Simulation summary

CoRhAl2 (space group P4/mmm), (110) surface, 10.4 Å film; r2SCAN+rVV10 (remark: doubtful); E_vac − E_F: 4.90 eV
Al4PSbAs2 (space group I-4); PBEsol; Vickers hardness (empirical model): 5.658 GPa; longitudinal acoustic velocity (polycrystalline average): 5.774 km/s; transverse sound velocity v_t of the polycrystalline aggregate: 3.229 km/s; θ_D^el: 372.5 K
ordered In0.5Al0.5N (space group R3m), (11-20) slab, 5.0 Å thick film; r²SCAN; electron affinity: 4.25 eV
SnSi2CGe2 (space group P3m1), Bi substituting for Ge (3-fold site), under -2% of biaxial strain in the (0001) plane (on the ordered crystal's own axes), 1 in 8; r²SCAN (remark: doubtful); total spin magnetic moment of the cell: 0.333 μB; largest local spin magnetic moment μ_spin: 0.010 μB